[r²SCAN] CoPtPd2Si5 (space group P3m1), +3% uniaxial strain along [0001] (remark: doubtful): E_strain = 4.710 meV/atom
[GGA-PBEsol] Ni6MnZr (space group P4/mmm): computed band gap E_g = 0.0 eV
[vdW-DF-cx] Mg2ScWO6 (space group R3): E_form = -2.9 eV atom⁻¹
[HSEsol] Sn4CuPt3Ba2 (space group P-4m2), at 0.5 GPa: near-Fermi-level density of states (DOS, window half-width ≈ 0.2 eV) = 0.409 states/eV per atom
[HSE] AlInCaSe4 (space group I-4), (100) plane strained biaxially by +2%, remaining dimensions unchanged: CBM effective mass = 0.30 m_e
[PET-MAD-S 1.6 (machine-learned potential)] Zn2SrTl2S4 (space group C2/m) (remark: without LO-TO splitting): ω_max(Γ) = 295 1/cm
[PET-OMat-S (machine-learned potential)] Hf5Fe4Cu (space group P4/mmm): single-crystal elastic constant C44 = 59.56 GPa, Poisson's ratio (Voigt–Reuss–Hill average) = 0.304, v_L (polycrystal) = 4.414 km/s, polycrystalline transverse sound velocity = 2.342 km/s, θ_D^el = 311.1 K
[r²SCAN] CaZnSSe (space group P63mc): hole effective mass (harmonic mean over directions) = 0.499 m_e